| Compound | System | Functional | Remark | Result |
|---|---|---|---|---|
| amorphous SiO2 surface bearing 4.1 OH per square nanometre | etch step (*O)3SiF + HF(g) + NH3(g) → (*O)2SiF2 + *OH + NH3(g) (HF breaking the Si-O back bond, with NH3 as the proton's relay), Si site, starting bonds (Å): F 1.59, O 1.60, O 1.63, O 1.63, cell 1.45 nm² | HSE06-D3(BJ)//r2SCAN+rVV10 | r2SCAN+rVV10 missed its lab check on barriers; one patch of a glass that a learned potential made; one site of one small amorphous model; the reference surface relaxed to a lower form; the surface is metastable, as it has a lower form | energy barrier from the adsorbed state 0.65 eV; TS energy relative to separated reactants -0.98 eV; ETS − E_products(ads) 0.69 eV |
| clean Ge(001)-2×1 | reaction GeH3CH3(g) → GeH2CH3* + H* (dissociative adsorption) at the two atoms of one dimer (bare Ge and bare Ge), 2.56 nm² cell | HSE06-D3(BJ)//r2SCAN+rVV10 | r2SCAN+rVV10 missed its lab check on barriers | energy barrier measured from the adsorbed state 0.72 eV; transition state energy with respect to the isolated reactants 0.05 eV; activation energy of the reverse reaction 1.88 eV; maximum uphill energy along the reaction pathway, from any state to any later one 0.72 eV |